W5Ge3 (I4/mcm): calculated and measured properties

Lattice constant a: measured: 6.25 Å (Cr5B3 type, synthesised at high pressure) | calculated: DFT (PBEsol) 9.789 Å; DFT (PBE) 9.876 Å; DFT (r2SCAN) 9.826 Å
Lattice constant c: measured: 4.92 Å (D8m W5Si3-type, high-pressure synthesised phase) | calculated: DFT (PBE) 5.064 Å; DFT (PBEsol) 5.009 Å; DFT (r2SCAN) 5.02 Å